Computed values

When Fd-3m Ge_(1−x)In_x with x = 1.85% (8.1×10²⁰ substitutional In atoms per cm³) (neutral dopants on a regular lattice, r2SCAN cell of the dopant-free crystal, SOC off, L valley used for the CBM) is calculated with LAK on r2SCAN geometries (remark: not checked against measurements), the ΔEV on doping (host-core aligned) is 0.190 eV, the spectral weight PKm(k) of the valence band edge state is 88 %, the proportion of the VBM wavefunction residing on In is 6.0 %, the shift of the conduction band minimum on doping, referenced to the host atomic cores is 0.068 eV, the fraction of spectral weight preserved at the conduction band edge is 95 % and the In character at the bottom of the conduction band is 0.7 %.

When 4H-SiC (space group P6₃mc) with 1.56% of the C atoms replaced by P (7.6×10²⁰ cm⁻³) (neutral impurity under periodic boundary conditions, hexagonal-layer site surrounded by 4 Si, site-symmetry group 3m, cell held at the undoped r2SCAN lattice, without spin-orbit coupling) is calculated with TASK on r2SCAN geometries (remark: not checked against measurements; another form is close in energy, and other methods may prefer it), the ΔEV on doping (host-core aligned) is -0.001 eV, the spectral weight PKm(k) of the valence band edge state is 98 %, the proportion of the VBM wavefunction residing on P is 2.4 %, the shift of the conduction band minimum on doping, referenced to the host atomic cores is -0.102 eV, the fraction of spectral weight preserved at the conduction band edge is 96 % and the P character at the bottom of the conduction band is 2.0 %.

We ran TASK on r2SCAN geometries on SiGe (space group F-43m) doped with 7.3×10²⁰ cm⁻³ Sn occupying 3.12% of the Si sublattice (ordered alloy, neutral dopants in a periodic supercell, undoped r2SCAN lattice parameters, without SOC) (remark: not checked against measurements) and found that its ΔEV on doping (host-core aligned) is 0.036 eV, its spectral weight PKm(k) of the valence band edge state is 98 %, its proportion of the VBM wavefunction residing on Sn is 3.2 %, its shift of the conduction band minimum on doping, referenced to the host atomic cores is -0.004 eV, its fraction of spectral weight preserved at the conduction band edge is 95 % and its Sn character at the bottom of the conduction band is 1.5 %.

When SiGe (F-43m) with a substitutional lead concentration of 1.5×10²¹ cm⁻³ (6.25% of the germanium sublattice) (ordered alloy, neutral dopants in a periodic supercell, undoped r2SCAN lattice parameters, without SOC) is calculated with r2SCAN (remark: not checked against measurements), the ΔEV on doping (host-core aligned) is 0.089 eV, the spectral weight PKm(k) of the valence band edge state is 95 %, the proportion of the VBM wavefunction residing on Pb is 6.4 %, the shift of the conduction band minimum on doping, referenced to the host atomic cores is -0.001 eV, the fraction of spectral weight preserved at the conduction band edge is 97 % and the Pb character at the bottom of the conduction band is 4.7 %.

When 4H-SiC:Ge (P63mc, [Ge] = 1.0×10²¹ cm⁻³, 2.08% of C sites) (r2SCAN cell dimensions of the dopant-free crystal, periodic neutral dopants, k site 4-fold coordinated by Si, local point group 3m, spin-orbit effects excluded) is calculated with TASK on r2SCAN geometries (remark: not checked against measurements; another form is close in energy, and other methods may prefer it), the ΔEV on doping (host-core aligned) is 0.362 eV, the spectral weight PKm(k) of the valence band edge state is 53 %, the proportion of the VBM wavefunction residing on Ge is 19 %, the shift of the conduction band minimum on doping, referenced to the host atomic cores is 0.015 eV, the fraction of spectral weight preserved at the conduction band edge is 98 % and the Ge character at the bottom of the conduction band is 1.5 %.

When InGaZnO4 (R3m) with Sc on 6.25% of the In sites (7.7×10²⁰ cm⁻³) (crystal with Ga and Zn in separate layers, periodic array of neutral dopants, at the undoped r2SCAN lattice, no spin-orbit coupling) is calculated with TASK on r2SCAN geometries (remark: not checked against measurements), the ΔEV on doping (host-core aligned) is -0.002 eV, the spectral weight PKm(k) of the valence band edge state is 100 %, the proportion of the VBM wavefunction residing on Sc is 0.0 %, the shift of the conduction band minimum on doping, referenced to the host atomic cores is 0.067 eV, the fraction of spectral weight preserved at the conduction band edge is 99 % and the Sc character at the bottom of the conduction band is 0.3 %.

When SiGe (space group F-43m) doped with 8.7×10²⁰ cm⁻³ B occupying 3.7% of the Ge sublattice (ordered alloy, neutral dopants in a periodic supercell, undoped r2SCAN lattice parameters, without SOC) is calculated with TASK on r2SCAN geometries (remark: not checked against measurements), the ΔEV on doping (host-core aligned) is 0.077 eV, the spectral weight PKm(k) of the valence band edge state is 99 %, the proportion of the VBM wavefunction residing on B is 1.8 %, the shift of the conduction band minimum on doping, referenced to the host atomic cores is 0.040 eV, the fraction of spectral weight preserved at the conduction band edge is 97 % and the B character at the bottom of the conduction band is 0.5 %.

We ran TASK on r2SCAN geometries on InAs (F-43m) with Tl on 6.25% of the In sites (1.1×10²¹ cm⁻³) (periodic array of neutral dopants, at the undoped r2SCAN+rVV10 lattice, no spin-orbit coupling) (remark: not checked against measurements) and found that its ΔEV on doping (host-core aligned) is 0.031 eV, its spectral weight PKm(k) of the valence band edge state is 99 %, its proportion of the VBM wavefunction residing on Tl is 1.9 %, its shift of the conduction band minimum on doping, referenced to the host atomic cores is -0.107 eV, its fraction of spectral weight preserved at the conduction band edge is 98 % and its Tl character at the bottom of the conduction band is 6.3 %.